Computed values

Task: estimate the DFT-HSE06 result for a H–vacancy defect pair (H_{i}–V_{Ga}) in InGaZnO4 (P2/m) (Ga and Zn ordered in rows, charge -1, spin 1/2, about C1 symmetry, nucleus: Ga with 5 O at 1.86 to 2.18 Å, 1.89 Å from the atom with the most spin) (remark: this charge is never the stable one).
Answer: ⁶⁹Ga quadrupolar coupling constant C_Q -11.6 MHz, η 0.38, atomic spin population (Voronoi partitioning) -0.010 electrons, s-orbital spin population in the atom's PAW sphere -0.005 electrons, site-projected net spin of p character (PAW sphere) -0.010 electrons and N_d↑ − N_d↓ in the atom's PAW sphere 0.001 electrons

Q: What does r²SCAN on HSE06 geometries give for Cu substituting for Ga (Cu_{Ga}) in GaN (charge -1, spin 1/2, about Cs symmetry, nucleus: Ga with 4 N at 1.92 to 1.96 Å, 3.17 Å from the atom with the most spin, mean of 3 alike)?
A: The ⁶⁹Ga quadrupolar coupling constant C_Q is -10.0 MHz and the atomic spin population (Voronoi partitioning) is 0.004 electrons.

Q: What does DD-PBE0 on HSE06 geometries give for a N–C defect pair (N_{O}–C_{O}) in monoclinic Ga2O3 (charge 0, spin 1/2, on the O site with 3 Ga at a mean 1.87 Å and the O site with 3 Ga at a mean 1.87 Å, about Cs symmetry, nucleus: Ga with 5 O at 1.95 to 2.21 Å and 1 C at 2.01 Å, 2.01 Å from the atom with the most spin) (remark: this charge is never the stable one)?
A: The ⁶⁹Ga quadrupolar coupling constant C_Q is -43.3 MHz and the atomic spin population (Voronoi partitioning) is -0.003 electrons.